{"compound": "(11-20) Mo2CoNi2Si4 surface", "space_group": "P-3m1, #164", "system": "5.6 Å thick", "method": "HSEsol", "N(E) within ~0.2 eV of EF [states/eV per atom]": 0.354}
{"compound": "RhSn4", "space_group": "P4/nbm", "system": "(100) surface, 12.6 Å film", "method": "DFT (LDA)", "N(E) within ~0.2 eV of EF [states/eV per atom]": 0.521}